First-principles data

DFT-r2SCAN predicts that S at the Σ13 (510)[001] STGB in bcc Mo (lowest-energy site, one solute atom per 0.76 nm²) has a shortest S-Mo distance from the solute of 2.40 Å, a Bader charge of the S solute of -1.33 e and a Voronoi volume of the S solute of 12.3 Å³.